DFT results

r2SCAN+U gives ZnNiO(AsO4) in Pnma an electric field gradient Vzz at Zn of -10.1 ×10²¹ V/m², an EFG asymmetry parameter η at the Zn site of 0.32, a Zn NQCC (absolute value) of 29.9 MHz, a max. NQR freq. (Zn) of 8.80 MHz, an electric field gradient Vzz at Ni of 2.59 ×10²¹ V/m² and an EFG asymmetry parameter η at the Ni site of 0.54.